Calculated properties

| formula | symmetry | measured | method | computed band gap [eV] |
|---|---|---|---|---|
| CdSTe4Zn4 | No. 82 | - | hybrid DFT (HSE06) | 2.17 |
| AcO3Tl | No. 11 | - | G0W0 with spin-orbit coupling | 2.78 |
| O4SnW | No. 33 | O4SnW (β, cubic, P213): band gap = 2.6 eV | DD-RSH-CAM with spin-orbit coupling | 2.35 |
| Mg2Pb | No. 189 | - | DFT (r2SCAN) | 0.00 |
| MnNiSn | No. 216 | - | DFT (r2SCAN) | 0.00 |
| MgCN2 | R-3m | - | DD-r2SCANH | 6.64 |
| BaO6SrTi2 | No. 99 | Ba0.5Sr0.5TiO3 (alloy, Pm-3m): optical gap = 3.2 eV (film, spin-coated at 8000 rpm on Si(100), annealed 850 C, reflectance Tauc plot) | r2SCANh | 3.11 |
| FeMn2O5 | No. 63 | - | hybrid DFT (HSE06) | 0.00 |
| Ti4TaOs | P3m1 | - | DFT (r2SCAN) | 0.00 |
| L12 AlFe3 | - | AlFe3 (Fm-3m): band gap = 0 eV (metallic, no gap) | DFT (r2SCAN) | 0.00 |
| NiAs-type BaO | No. 194 | BaO (phase not stated): band gap = 3.8 eV (123 to 303 K) | r2SCAN0 | 4.80 |
| Cs2Te | No. 62 | band gap = 3.2 eV (p-type) | HSEsol | 2.56 |
| Sr3CdO4 | Pm-3m | - | DD-r2SCANH with spin-orbit coupling | 2.78 |
| K2O6S2 | No. 150 | - | hybrid DFT (HSE06) | 7.09 |
| CdMg2S4Zn | No. 31 | - | hybrid DFT (HSE06) | 3.53 |
| O3PbV | No. 99 | - | hybrid DFT (HSE06) | 3.18 |
| Mg2P2Se6 | No. 148 | - | hybrid DFT (HSE06) | 3.01 |
| AuInMgSe3 | No. 8 | - | r2SCAN+rVV10 | 0.12 |
| Au2CdO4 | No. 88 | - | r2SCAN+U | 1.74 |
| defect chalcopyrite HgIn2Te4 | No. 82 | band gap = 0.86 eV (defect chalcopyrite, 298 K, structure assignment uncertain) | DD-r2SCANH with spin-orbit coupling | 1.14 |
| Co7Ni | No. 225 | - | DFT (r2SCAN) | 0.00 |
| STeTl | No. 4 | - | hybrid DFT (HSE06) | 1.18 |
| Mg7SiN6 | Ibam | - | GW (G0W0@r2SCAN) | 3.36 |
| tetragonal BiClO | No. 129 | band gap = 3.19 eV (indirect) | G0W0 with spin-orbit coupling | 3.67 |